Calculated properties

Calculations on a (001) thin film of Ba3Pd3Cu (≈15-Å-thick layer with the outermost Pd substituted by Pt, indices in the ordered crystal's lattice basis) with optB88-vdW yield a mean density of states in a window of roughly ±0.2 eV centred on EF of 0.299 states/eV per atom. With HSE06, we obtain for a (101)-oriented surface of CaIr2Zn4 [No. 139] (8.2 Å thin film) a mean density of states in a window of roughly ±0.2 eV centred on EF of 0.366 states/eV per atom.